In2Rh (1 1 1) (No. 225) (slab thickness = 14.5 Å) was studied in HSE06 (remark: doubtful: it includes the strain energy of another functional's geometry), where its E_surf equals 0.90 J/m^2. The (101) surface of Nb5Ir4Rh (P4/mmm) (11.2 Å film) was studied in PET-MAD-S 1.6 (machine-learned potential), where its E_surf equals 2.91 J/m^2.